First-principles data

LAK on r2SCAN geometries run on amorphous In-Ga-O with In:Ga = 1:5, Ga atom (bonded to 6 O at 1.92 to 2.32 Å), sample 2, generated by quenching, no defect introduced (remark: such values missed their lab check; a learned potential made the glass) finished: ⁷¹Ga C_Q = -9.6 MHz
r2SCAN molecular dynamics run on Si(100)-(2×1), with one F on each dimer atom, one impact of a neutral 25 eV Ar atom, incident along the normal, on a line that passes 1.28 Å from F 1.5 Å above the top and 1.26 Å from Si at the top, slab at 0 K, depths below the host's highest atom, negative above it (remark: one trajectory, not a mean) finished: E_kin of the projectile at 33.6 fs = 14.78 eV, E_kin of the projectile at 41.8 fs = 9.60 eV, E_kin of the projectile at 80.9 fs = 0.53 eV, E_kin of the projectile at 140 fs = 1.63 eV, E_kin of the projectile at 161 fs = 1.78 eV, E_kin of the projectile at 203 fs = 1.77 eV
r²SCAN run on amorphous InGaZnO4 (a-InGaZnO4), O atom (bonded to 2 Ga and 2 Zn; 3.97 Å from the defect) at interstitial H (charge -1; as a hydroxyl; nearest metals Zn at 2.5 Å, Ga at 2.6 Å, Ga at 2.6 Å, Zn at 2.7 Å and In at 3.0 Å) (remark: not checked against measurements; a learned potential made the glass; it may ionize in a larger cell; metals trap two of the electrons, and in HSE06 such forms are almost never as stable as charge +1; includes a lasting rearrangement of the glass; without the cell's charged background, about 0.2 eV higher per unit of positive charge; with the core hole its sign may differ) finished: O 1s binding energy shift in the initial-state approximation, relative to the O mean in the pristine film = 0.37 eV, initial-state O 1s core-level binding energy shift relative to the same atom in the defect-free structure = 0.20 eV
r2SCAN+rVV10 run on bare Mo(110), surface Mo atom (bonded to 10 Mo, and to 2 C of the adsorbate; 0.1 Å above the adsorbate-free surface's top heavy atom; one of 2 alike) beside intact adsorbed RuCp2, coverage 0.89 per nm² (remark: partly dissociated, with a bond stretched by over 18%) finished: shortest Mo-Mo bond distance = 2.69 angstrom, upper end of the Mo–Mo bond-length range = 3.18 angstrom, minimum substrate–adsorbate bond length d(Mo–C) = 2.30 angstrom, longest surface–adsorbate Mo–C bond = 2.59 angstrom
LDA run on monoclinic ZrO2 (P21/c) with 3.12% of its metal sites occupied by Ge and 3.12% of its O sites empty, the vacancies being uncompensated, no applied stress, one SQS realization with cell contents Zr31GeO62 (remark: not checked against measurements) finished: relative energy (polar Pca2_1 phase = 0) = -30.3 meV per formula unit
PBEsol + Boltzmann transport with a constant relaxation time run on MoP4 [C2/c], r2SCAN structure, axes a < c < b (remark: the same calculation in r2SCAN missed its lab check on Hall coefficients for a constant mean free path; a component's sign depends on the scattering that is assumed) finished: ordinary ⟨RH⟩ (295 K, B → 0, orientation average) = -4.48 ×10⁻¹⁰ m³/C
r2SCAN+rVV10 run on HfF4(100) with one added HfF4 unit, reaction Hf(acac)4* → Hf(acac)4(g) at the added Hf atom (originally bonded to 6 F), 1.52 nm² cell (remark: not checked against measurements; a state may be metastable; crowded by its periodic images) finished: energy cost of releasing the etch product from the surface into the gas phase = 3.17 eV
HSE06 on r2SCAN geometries run on amorphous In-Zn oxide (In:Zn = 2:1), In atom (bonded to 6 O; 3.69 Å from the defect) at an O vacancy (charge +2; the missing O was bonded to 3 In; nearest metals In at 2.2 Å, In at 2.2 Å, In at 2.8 Å, In at 3.3 Å and In at 3.6 Å) (remark: such values missed their lab check, which had only other elements; a learned potential made the glass; includes a lasting rearrangement of the glass) finished: ¹¹⁵In quadrupolar coupling constant C_Q = 243 MHz